The etch step (*O)3Si(CH3) + HF(g) + NH3(g) → (*O)2SiF(CH3) + *OH + NH3(g) (HF breaking the Si-O back bond, with NH3 as the proton's relay) on amorphous SiO2 with 4.1 Si-CH3 per nm² (at the Si that starts bonded to O at 1.61, O at 1.64, O at 1.66 and C at 1.84 Å, whose 1.66 Å bond breaks, 1.45 nm² cell) was studied in HSE06-D3(BJ)//r2SCAN+rVV10 (remark: not checked against measurements; one patch of a glass that a learned potential made; one site of one small amorphous model), where its E_coads (both molecules before reaction, negative when bound) equals -1.21 eV and its E(separated products) − E(separated reactants) at the best site found equals -1.81 eV. The etch step *Sr + *OH + HF(g) + NH3(g) → *Sr-F + H2O(g) + NH3(g) (HF turning OH into H2O, with NH3 as the proton's relay, with its F going to Sr) on hydroxylated tetragonal SrTiO3(001), SrO-ended, with 3.3 OH that bridge two Sr and 3.3 lattice OH per nm² (A = 1.21 nm² per surface cell) was studied in rev-vdW-DF2//r2SCAN+rVV10 (remark: not checked against measurements; the surface is metastable, as it has a lower form), where its E_coads of both molecules before reaction (negative if bound) equals -1.40 eV, its ΔE_r from isolated reactants to desorbed products equals -0.75 eV, its ΔE from separated reactants to adsorbed products, prior to desorption equals -1.91 eV and its energy change on desorption of both gaseous products equals 1.16 eV. Within RPBE//r2SCAN+rVV10, the etch step (*Si)2(*SiH)Si(NH2) + HF(g) + H2O(g) → (*Si)(*SiH)SiF(NH2) + *SiH + H2O(g) (HF breaking the Si-Si back bond, with H2O as the proton's relay) on dimerized Si(100)-(2×1) with one NH₂ at the same end of every dimer in the row and one H at the opposite end (1.18 nm² slab model) (remark: not checked against measurements) is found to have an E_coads (both molecules before reaction, negative when bound) of -0.59 eV, a relative energy of the separated products (separated reactants = 0) of -0.20 eV, an E(separated products) − E(separated reactants) at the best site found of -0.33 eV and a reaction energy before product desorption (relative to isolated reactants) of -0.17 eV. Within RPBE//r2SCAN+rVV10, the etch step (*Ge)(*GeH)(*Si)SiH + H2O(g) + H2O(g) → (*Ge)(*GeH)(*Si)Si(OH) + H2(g) + H2O(g) (H2O replacing H, with a second H2O as the proton's relay) on Si₀.₅Ge₀.₅(100) 2×1 with a single H bonded to each dimer atom (starting geometry around one Si atom: bonds of 1.49 Å (Si-H), 2.36 Å (Si-Si), 2.40 and 2.45 Å (Si-Ge), in a cell of 1.22 nm²) (remark: not checked against measurements; one random arrangement of the alloy) is found to have an E_coads of both molecules before reaction (negative if bound) of 0.11 eV, a ΔE_r from isolated reactants to desorbed products of -0.41 eV, a ΔE from separated reactants to adsorbed products, prior to desorption of -0.32 eV and an energy change on desorption of both gaseous products of -0.09 eV. The etch step *GaCl2 + *N + HF(g) + HF(g) → *GaCl2-F + *N-H + HF(g) (HF splitting its H-F bond over GaCl2 and N, with a second HF as the proton's relay) on GaN(0001), with three Cl for every four top Ga atoms (A = 1.05 nm² per surface cell) was studied in r2SCAN+rVV10 (remark: not checked against measurements; the polar slab has an unscreened field), where its E_coads of both molecules before reaction (negative if bound) equals -1.21 eV. Within HSE06-D3(BJ)//r2SCAN+rVV10, the etch step (*N)3Si(NH2) + HF(g) + NH3(g) → (*N)3SiF + NH3(g) + NH3(g) (HF replacing NH2, with NH3 as the proton's relay) on a-Si₃N₄ (NH₂ areal density = 4.3 nm⁻², NH areal density = 4.3 nm⁻²) (initial d(Si-N) = 1.72, 1.75, 1.77, 1.77 Å at the reacting Si, 1.72 Å bond broken, cell area 1.16 nm²) (remark: not checked against measurements; a lower adsorbed state, with the proton already passed, may exist; a proton is already shared or passed in the adsorbed state; one patch of a glass that a learned potential made; one site of one small amorphous model; the surface is metastable, as it has a lower form) is found to have an E_coads (both molecules before reaction, negative when bound) of -1.51 eV. Within rev-vdW-DF2//r2SCAN+rVV10, the etch step *AlF3 + *O + HF(g) + H2O(g) → *AlF3-F + *O-H + H2O(g) (HF splitting its H-F bond over AlF3 and O, with H2O as the proton's relay) on fluorinated α-Al2O3(0001), with 15.3 bridging F per nm² (1.37 nm² cell) (remark: not checked against measurements) is found to have an E_coads (both molecules before reaction, negative when bound) of -0.65 eV. The etch step (*Ge)(*GeH)2GeH + H2O(g) + H2O(g) → (*Ge)(*GeH)GeH(OH) + *GeH2 + H2O(g) (H2O breaking the Ge-Ge chain bond, with a second H2O as the proton's relay) on Ge(110) with a monolayer of H (one on each outermost Ge atom) (1.36 nm² slab model) was studied in rev-vdW-DF2//r2SCAN+rVV10 (remark: not checked against measurements), where its E_coads (both molecules before reaction, negative when bound) equals -0.48 eV, its relative energy of the separated products (separated reactants = 0) equals 1.00 eV, its reaction energy before product desorption (relative to isolated reactants) equals 0.68 eV and its E_des of the gaseous product equals 0.32 eV. The etch step *Zr + *OH + HF(g) + NH3(g) → *Zr-F + H2O(g) + NH3(g) (HF turning OH into H2O, with NH3 as the proton's relay) on hydroxylated monoclinic ZrO₂(-111) with a bridging OH coverage of 4.5 per nm² (A = 1.33 nm² per surface cell) was studied in HSE06-D3(BJ)//r2SCAN+rVV10 (remark: not checked against measurements), where its E_coads of both molecules before reaction (negative if bound) equals -1.98 eV, its ΔE_r from isolated reactants to desorbed products equals -0.53 eV, its ΔE from separated reactants to adsorbed products, prior to desorption equals -2.33 eV and its energy change on desorption of both gaseous products equals 1.80 eV. The etch step *HfF5 + *O + HF(g) + HF(g) → *HfF5-F + *O-H + HF(g) (HF splitting its H-F bond over HfF5 and O, with a second HF as the proton's relay) on fluorinated monoclinic HfO2(-111), with 18.3 F per nm² (1.31 nm² cell) was studied in r2SCAN+rVV10 (remark: not checked against measurements; the surface is metastable, as it has a lower form), where its E_coads of both molecules before reaction (negative if bound) equals -1.64 eV.